Simulation summary

When Co₂Cu₄AgPt (Pmm2) is calculated with EAM (force field), the min. optical phonon freq. at Γ (imag. as negative) is 44.46 cm-1.
We ran mBEEF on FeCo5Al4 (P4/mmm) (at 20 GPa) and found that its mean atomic volume is 10.3 Å3/atom.